Q: What does DFT (LDA) give for the (100) face of orthorhombic AlGa2Mn3 (Cmmm, no. 65) (7.6 Å film)?
A: The magnetic moment is 1.43 μB/atom.

Task: estimate the DFT-HSE06 result for the (100) surface of SrMg2PtIn (I4mm) (8.7 Å film).
Answer: density of states within about 0.2 eV of the Fermi level 0.500 states/eV per atom